Computed values

compound  symmetry  case  method  remark  result
rhombohedral MgRuP2 (magnesium ruthenium phosphide)  #160  at 4 GPa  GGA-PBE  -  near-Fermi-level density of states (DOS, window half-width ≈ 0.2 eV) 0.830 states/eV per atom; average Fermi velocity 3.510 10⁵ m/s
monoclinic Fe3Ir3AsP2  #6  -  GGA-PBE  -  E_form -0.22 eV per atom
Ruddlesden-Popper Ba2ZrO4  I4/mmm  -  SCAN  -  calculated minimum vertical band gap 3.782 eV
cubic Ba2ZrTiO6 (barium zirconium titanium oxide)  #225  +1% biaxial strain in the (001) plane  GGA-PBEsol  doubtful  hole effective mass m_h* harmonically averaged over directions 1.211 m₀
trigonal B2NAs  #156  -  LAK  doubtful  near-Fermi-level density of states (DOS, window half-width ≈ 0.4 eV) 0.175 states/eV per atom
rhombohedral Zn2SeTe  #160  -1% uniaxial strain along [0001]  GGA-PBEsol  -  strain energy 0.752 meV atom⁻¹; longitudinal stress in uniaxial tension (+) or compression (−) -0.880 GPa
PdCo3  R-3m  -  PW91  -  near-Fermi-level density of states (DOS, window half-width ≈ 0.2 eV) 1.162 states/eV per atom; average Fermi velocity 2.864 10⁵ m/s; spin polarisation in the vicinity of the Fermi level -71.47 %; largest local magnetic moment (spin contribution) 1.818 Bohr magnetons
cubic SnSrTi2O6 (tin strontium titanium oxide)  #225  -  SevenNet-0 (machine-learned potential)  -  E_form -2.70 eV per atom
orthorhombic Sn3SiGe4  #38  +1.6% uniaxial strain along [001], other dimensions held  GGA-PBE  -  avg. NN distance r_NN 2.580 Å; distance from tin to the closest atom in its first coordination shell 2.646 Å; largest Sn–ligand distance in the first coordination shell 2.806 Å
hexagonal MoWS4 (molybdenum tungsten sulfide)  #187  +2% biaxial strain in the (0001) plane  optB88-vdW  -  strain energy 12.30 meV atom⁻¹; direction-averaged in-plane stress σ_ip (positive for tension) 5.172 GPa
trigonal Cd2ZnS3 (cadmium zinc sulfide)  #156  -  Stillinger-Weber (force field)  -  second-order elastic constant C44 34.89 GPa; Poisson's ratio (Voigt–Reuss–Hill average) 0.269; v_L (polycrystal) 5.226 km s⁻¹; shear sound speed (polycrystalline) 2.937 km s⁻¹; Debye temperature from elastic constants 342.1 K
GaSb3SeTe5  Imm2  +2% uniaxial strain along [010], other dimensions held  GGA-PBEsol  -  avg. NN distance r_NN 3.000 Å; distance from gallium to the closest atom in its first coordination shell 2.955 Å; largest Ga–ligand distance in the first coordination shell 3.125 Å
tantalum diselenide (TaSe2)  -  2D sheet, +1.5% uniaxial strain along a shortest lattice vector, other dimensions held  MACE-MPA-0 (machine-learned potential)  -  lowest ω_opt(Γ) (< 0 if imaginary) 126.2 cm⁻¹
tetragonal KCsClI  #123  -  GGA-PBEsol  -  E_form -1.76 eV per atom
orthorhombic Ti2TaVS8 (titanium tantalum vanadium sulfide)  #35  +0.5% biaxial strain in the (100) plane  GGA-PBEsol  -  near-Fermi-level density of states (DOS, window half-width ≈ 0.4 eV) 0.475 states/eV per atom; spin polarisation in the vicinity of the Fermi level 30.29 %; largest local magnetic moment (spin contribution) 0.899 Bohr magnetons; strain energy 0.542 meV atom⁻¹; direction-averaged in-plane stress σ_ip (positive for tension) 1.093 GPa
CdZnCl4 (cadmium zinc chloride)  -  2D sheet, +2% biaxial strain in its plane  HSE06@PBE  -  calculated minimum vertical band gap 5.288 eV